DFT results

With DFT-PBEsol, we obtain for HgPb3SnSe5 in Cm (remark: doubtful: the cell and its end members may not have kept one structure) an energy of mixing from Sn4HgSe5 and Pb4HgSe5 in the C2/m structure of 1.659 meV/atom.